According to the study of adsorption in BEEF-vdW (on RPBE's structures), the (0001) surface of Ba2PdSi (R3m) has a σ(E_ads) of CH3 from the BEEF-vdW ensemble of 0.23 eV.